Computed values

DFT (r2SCAN) predicts that rhombohedral Bi3Cu2O14Sb3 in R-3m (remark: the magnetic order is undecided) has a total magnetic moment per atom of 0.09 μB/atom.
r2SCAN0 predicts that orthorhombic CaCsO3Tl in Cmcm has a calculated energy band gap of 3.73 eV.
AMSET without the carriers' screening of phonons (r2SCAN's bands fitted to HSE06's, with spin-orbit coupling) predicts that MgZnS2 in P-4m2 has a hole mobility at 300 K (AMSET) of 16 cm²/Vs, an AMSET-calculated p-type power factor maximized over carrier concentration at 300 K of 7.3 μW/(cm K²), a thermoelectric power from AMSET for 10¹⁹ holes/cm³ at 300 K of 387 uV/K, a dimensionless figure of merit at 300 K, optimized over hole concentration, for an assumed phonon thermal conductivity of 0.16, a second-best-axis μ_p at 300 K computed with AMSET of 17 cm²/Vs and an inverse hole lifetime due to polar phonons in the impurity-free crystal at 300 K of 72.4 per ps.
r2SCAN, with independent particles gives monoclinic Ga3IrY3 in C2/m an extinction coefficient κ of the film at a wavelength of 365 nm of 2.11 and a film refractive index at 365 nm of 2.31.
DFT (r2SCAN) gives monoclinic NiO4V in C2/m (remark: the magnetic order is undecided) a total magnetic moment per atom of 0.17 μB/atom.
r2SCAN's bands fitted to HSE06's (with spin-orbit coupling) predicts that tetragonal Cu2MgSnTe4 in I-42m (temperature: 300, bands: hse06, doping: 19) has a signed HSE06+SOC energy gap of the underlying bands (negative = overlap) of 0.71 eV.
DFT (r2SCAN) gives tetragonal La2OSn in P4/nmm a phonon mean free path at which the normalized cumulative κ_L reaches 0.5 (BTE with r2SCAN, T = 300 K) of 29.1 nm and a 4-phonon to total scattering rate ratio for heat-carrying modes (phonon BTE, r2SCAN, 300 K) of 13.0 %.
r2SCANh predicts that tetragonal GeO8Zr3 in I-42m has a calculated smallest valence-to-conduction band separation at the same k-point of 5.72 eV, a calculated band gap in the presence of spin-orbit coupling of 5.51 eV, a theoretical density of 6.02 g/cm^3 and an energy above the lowest-energy combination of other phases of 3 meV atom⁻¹.